transition state of the gas-phase ligand exchange Ru(Me-amd)2(CO)2 + Si2H6 → RuH(Me-amd)(CO)2 + CH3NC(CH3)N(CH3)SiH2SiH3, singlet path, step 2 of 2; Me-amd: N,N'-dimethylacetamidinate | ωB97X-D3(BJ) | ruthenium–nitrogen distance for the bond that the reaction cleaves 2.10 Å | Mayer bond order (MBO) of the Ru–N bond cleaved during the reaction 0.85 | silicon–hydrogen distance for the bond that the reaction cleaves 1.78 Å | Mayer bond order (MBO) of the Si–H bond cleaved during the reaction 0.33 | Ru-H internuclear distance for the bond formed in going from reactants to products 1.64 Å | MBO of the Ru–H bond that forms in the reaction 0.55
homogeneous gas-phase protolytic reaction between RuOF4 and N2H4 producing RuO(NH2NH)F3 and HF | ωB97X-D3(BJ) | r_Ru–N (new bond in product 1) 1.85 Å | Ru-N Mayer BO (bond formed, product 1) 1.26 | Hirshfeld partial charge on the Ru atom of the first product 0.88 e | distance between the newly bonded H and F atoms in the second product 0.93 Å | Mayer's bond order for the new hydrogen-fluorine bond in the second-listed product 0.97